Simulation summary

Crystal & Space group & Case & Theory & Remark & Mean density of states in a window of roughly ±0.2 eV centred on EF [states/eV per atom] \\
\hline
orthorhombic Zr2HfN & Immm & (010) facet, 6.6 Å film & v2-sregTM & - & 0.767 \\
tetragonal GaPt2Fe & I4/mmm & (100) facet, 3.9 Å film & HSE06 hybrid DFT & - & 0.409 \\
orthorhombic InCu5 & Cmmm & (100) facet, 3.8 Å film & EV93 & doubtful & 0.315 \\
K2AgAuTe2 & P-6m2 & - & BEEF-vdW & - & 0.031 \\